Computed values

compound; symmetry; system; method; remark; result
trigonal Bi2SbTe3; No. 164; -1.5% uniaxial strain parallel to [0001]; vdW-DF3-opt1; -; "energy relative to the unstrained cell 0.957 meV/atom; uniaxial stress, positive in tension -0.541 GPa"
orthorhombic Co2RhNi2Al5; No. 38; biaxially strained by -1% in the (010) plane; PET-OMat-S (machine-learned potential); -; "energy relative to the unstrained cell 2.728 meV/atom; mean in-plane stress, positive in tension -3.656 GPa"
2H-tungsten disulfide; No. 194; strained +1.2% in shear between [1-100] and [0001]; GFN1-xTB (tight binding); doubtful: it relaxed to a cell whose proportions differ from the given one's by over 8%; "energy relative to the unstrained cell 0.098 meV/atom; shear stress 0.143 GPa"
tetragonal TiIr; No. 123; -0.8% uniaxial strain parallel to [001]; HSE06; doubtful; energy relative to the unstrained cell 0.737 meV/atom